DFT results

Formula & Space group & Method & θ$_D$^el [K] \\
\hline
Ba2Ag2Cd2S5 & C2/m & PET-OMAD-S+D3(BJ) (machine-learned potential) & 225.3 \\
W2RuN & P-6m2 & HSE06 & 451.9 \\
Sn$_3$Ge$_2$Si & Imm2, No. 44 & GFN1-xTB (tight binding) & 240.4 \\
MgLu2Zn & P4/mmm & PBEsol & 216.9 \\
Os4Si3Ge & R3 & PBEsol & 340.2 \\
cesium bromodichloride & R$\bar{3}$m, No. 166 & r²SCAN & 144.2 \\
BaAl2ZrO6 & P-3m1 & PBEsol & 465.1 \\
Sr2CN2O & R-3m & PBEsol & 299.1 \\
Cs2Au2ZrS3Se & P1 & PBEsol & 184.5 \\
LiAgSc$_2$S$_4$ & I$\bar{4}$, No. 82 & PBEsol & 211.4 \\
Y$_2$ZnAl & P4/mmm, No. 123 & PET-OMAD-S (machine-learned potential) & 307.8 \\
Ga2GeSe & I-42d & HISS & 321.3 \\
W$_2$IrRu & P4/mmm, No. 123 & PBEsol & 414.0 \\
Ti5Cu & Cmmm & HSE06 & 415.0 \\
ScZrZn$_2$ & P4/mmm, No. 123 & PBEsol & 333.4 \\
Na$_2$PbGeCl$_6$ & R3, No. 146 & PBEsol & 151.6 \\
GaAl$_5$P$_6$ & C222, No. 21 & PET-OMAD-S (machine-learned potential) & 489.8 \\
Zr$_2$WSi$_6$ & C222, No. 21 & HSE06 & 601.0 \\
Mg$_2$HgZnTe$_4$ & P$\bar{4}$m2, No. 115 & PBEsol & 170.8 \\
In$_2$AlAs$_2$Sb & Imm2, No. 44 & PBEsol & 249.5 \\
TlSbF$_4$ & C2, No. 5 & PBEsol & 120.4 \\
CuGeBiTe & R3m, No. 160 & PBEsol & 180.0 \\
Be$_2$CdZn$_2$Te$_5$ & I$\bar{4}$m2, No. 119 & PBEsol & 236.4 \\
CsK$_2$InCl$_6$ & R$\bar{3}$, No. 148 & BLYP & 153.8 \\
BaCaPtAl & R3m & PBEsol & 101.2 \\
Mg$_2$Ga$_3$AlO$_8$ & R3m, No. 160 & PBEsol & 643.4 \\
RuCu3 & Cmmm & HSE06 & 377.2 \\
Sc$_2$SbSe & R3m, No. 160 & PBEsol & 323.3 \\
GaAlNSb & Pmc2$_1$, No. 26 & HSE06 & 372.2 \\
In3PAs2 & Cmc21 & GFN1-xTB (tight binding) & 200.7 \\
Zn$_5$OSe$_4$ & I$\bar{4}$m2, No. 119 & PBEsol & 282.4 \\
TaRh$_2$Cu & P4/mmm, No. 123 & PBEsol & 406.7 \\